Computed values

crystal	space group	system	theory	remark	result
AgGaP2Se6	P-31c, No. 163	-1% equibiaxial strain in (0001)	CHGNet 0.3.0+D3(BJ) (machine-learned potential)	-	ΔE vs. the undeformed cell 0.510 meV/atom; half-trace of the in-plane stress tensor (compression negative) -0.389 GPa
La2TaNbO8	C2, No. 5	-2.25% equibiaxial strain in (100)	GGA-PBEsol	-	ΔE vs. the undeformed cell 9.550 meV/atom; half-trace of the in-plane stress tensor (compression negative) -5.190 GPa
titanium orthosilicate	Pmmm, No. 47	(001) in-plane biaxial strain of -3%, no out-of-plane cell relaxation	rigid-ion Morse (force field)	-	ΔE vs. the undeformed cell 38.79 meV/atom; half-trace of the in-plane stress tensor (compression negative) -23.77 GPa
γ-TaNO	-	+0.8% equibiaxial strain in (100)	MACE-MPA-0 (machine-learned potential)	-	ΔE vs. the undeformed cell 1.726 meV/atom; half-trace of the in-plane stress tensor (compression negative) 2.495 GPa
Hg2GeTe4	I-4	-3% biaxial strain in the (100) plane	r²SCAN	-	ΔE vs. the undeformed cell 7.719 meV/atom; half-trace of the in-plane stress tensor (compression negative) -1.255 GPa
Sc4P3S	Cmmm, No. 65	+0.8% equibiaxial strain in (100)	SevenNet-0 (machine-learned potential)	-	ΔE vs. the undeformed cell 1.153 meV/atom; half-trace of the in-plane stress tensor (compression negative) 1.221 GPa
nitrogen	P-1, No. 2	-0.75% axial strain in the [010] direction	MACE-MPA-0+D3(BJ) (machine-learned potential)	-	ΔE vs. the undeformed cell 0.016 meV/atom; axial stress under uniaxial loading (tensile positive) -0.078 GPa
Sc5RhPd4	P4/mmm, No. 123	+1% equibiaxial strain in (100)	MACE-MPA-0 (machine-learned potential)	-	ΔE vs. the undeformed cell 1.427 meV/atom; half-trace of the in-plane stress tensor (compression negative) 1.274 GPa
Pb4CdS3Se2	I4/mmm	+2.4% uniaxial strain along [001]	r²SCAN	-	ΔE vs. the undeformed cell 3.630 meV/atom; axial stress under uniaxial loading (tensile positive) 1.690 GPa
BaSr3O3	Imm2	+1% biaxial strain in the (001) plane	MACE-MPA-0 (machine-learned potential)	-	ΔE vs. the undeformed cell 0.586 meV/atom; half-trace of the in-plane stress tensor (compression negative) 0.316 GPa
SrCu4Sn2	I4/mcm, No. 140	+2.4% equibiaxial strain in (001)	r²SCAN	doubtful	ΔE vs. the undeformed cell 9.818 meV/atom
CsVN2	Fd-3m, No. 227	+1% axial strain in the [110] direction	r²SCAN	-	ΔE vs. the undeformed cell 0.699 meV/atom; axial stress under uniaxial loading (tensile positive) 1.348 GPa
TaTiNb5Pd	Immm, No. 71	+2.4% strain along the [100] axis, no transverse cell relaxation	PET-MAD-S 1.6 (machine-learned potential)	-	ΔE vs. the undeformed cell 5.752 meV/atom; axial stress under uniaxial loading (tensile positive) 4.327 GPa
α-V2O5	Pmmn	+1.5% shear strain between [010] and [001]	PET-OMAD-S (machine-learned potential)	-	ΔE vs. the undeformed cell 0.277 meV/atom; shear stress 0.435 GPa
Sc4PdCu2Ga	R-3m, No. 166	+1% equibiaxial strain in (11-20)	PET-OMAD-S (machine-learned potential)	-	ΔE vs. the undeformed cell 1.740 meV/atom; half-trace of the in-plane stress tensor (compression negative) 1.608 GPa
Mn2CrGeS6	R3, No. 146	+4.5% strain along the [0001] axis, no transverse cell relaxation	MACE-MPA-0 (machine-learned potential)	-	ΔE vs. the undeformed cell 9.896 meV/atom; axial stress under uniaxial loading (tensile positive) 3.860 GPa
Rb2K2AuBr2Cl	P2/m, No. 10	(001) in-plane biaxial strain of +3.6%, no out-of-plane cell relaxation	r²SCAN	-	ΔE vs. the undeformed cell 8.544 meV/atom; half-trace of the in-plane stress tensor (compression negative) 0.986 GPa
TaPt6Sn	P4/mmm, No. 123	(001) in-plane biaxial strain of -4.5%, no out-of-plane cell relaxation	PET-OMat-S (machine-learned potential)	-	ΔE vs. the undeformed cell 114.9 meV/atom; half-trace of the in-plane stress tensor (compression negative) -28.50 GPa
rock-salt tantalum carbide	Fm-3m, No. 225	-3.6% equibiaxial strain in (111)	PET-OMat-S (machine-learned potential)	-	ΔE vs. the undeformed cell 54.22 meV/atom; half-trace of the in-plane stress tensor (compression negative) -23.51 GPa
Mg2HgZnS4	Cm, No. 8	+1.5% equibiaxial strain in (010)	PET-OMat-S (machine-learned potential)	-	ΔE vs. the undeformed cell 3.082 meV/atom; half-trace of the in-plane stress tensor (compression negative) 1.426 GPa
La6UO12	R-3, No. 148	+1% equibiaxial strain in (0001)	PET-MAD-S 1.6+D3(BJ) (machine-learned potential)	-	ΔE vs. the undeformed cell 2.230 meV/atom; half-trace of the in-plane stress tensor (compression negative) 2.145 GPa
RbKH2S2O6	P1, No. 1	+3% strain along the [001] axis, no transverse cell relaxation	GGA-PBEsol	-	ΔE vs. the undeformed cell 0.571 meV/atom; axial stress under uniaxial loading (tensile positive) 0.765 GPa
SrCa3Cu4	P3m1	-2% uniaxial strain along [1-100]	PET-OMAD-S (machine-learned potential)	-	ΔE vs. the undeformed cell 1.697 meV/atom; axial stress under uniaxial loading (tensile positive) -1.001 GPa
In2Ga3P4As	Cm, No. 8	+2% axial strain in the [100] direction	MACE-MPA-0 (machine-learned potential)	-	ΔE vs. the undeformed cell 3.048 meV/atom; axial stress under uniaxial loading (tensile positive) 2.060 GPa
O3-sodium cobalt oxide	R-3m, No. 166	+1% axial strain in the [1-100] direction	WC	-	ΔE vs. the undeformed cell 0.774 meV/atom; axial stress under uniaxial loading (tensile positive) 2.646 GPa
MgBeZn4S6	Cm, No. 8	+2% axial strain in the [100] direction	PET-OMat-S (machine-learned potential)	-	ΔE vs. the undeformed cell 2.087 meV/atom; axial stress under uniaxial loading (tensile positive) 1.710 GPa
FePt3	I4/mmm, No. 139	+0.75% equibiaxial strain in (001)	PET-OMat-S (machine-learned potential)	-	ΔE vs. the undeformed cell 1.057 meV/atom; half-trace of the in-plane stress tensor (compression negative) 1.526 GPa
Y3Co2Sn3	C2/m, No. 12	(001) in-plane biaxial strain of -2.25%, no out-of-plane cell relaxation	MACE-MPA-0 (machine-learned potential)	-	ΔE vs. the undeformed cell 13.43 meV/atom; half-trace of the in-plane stress tensor (compression negative) -4.457 GPa
tetradymite (Bi2Te2S)	R-3m, No. 166	+6.75% shear, axes [1-100] and [0001]	PBEsol+D3(BJ)	-	ΔE vs. the undeformed cell 13.79 meV/atom; shear stress 1.734 GPa
ilmenite-type CuVO3	R-3, No. 148	+1.5% axial strain in the [0001] direction	MACE-MPA-0 (machine-learned potential)	-	ΔE vs. the undeformed cell 1.271 meV/atom; axial stress under uniaxial loading (tensile positive) 2.562 GPa
coloradoite (mercury telluride)	-	-2% equibiaxial strain in (110)	Stillinger-Weber (force field)	-	ΔE vs. the undeformed cell 5.384 meV/atom; half-trace of the in-plane stress tensor (compression negative) -1.284 GPa
Cu2ZnSnS4	I-4	+2.4% biaxial strain in the (110) plane, other dimensions held	PET-OMat-S (machine-learned potential)	-	ΔE vs. the undeformed cell 11.03 meV/atom; half-trace of the in-plane stress tensor (compression negative) 3.419 GPa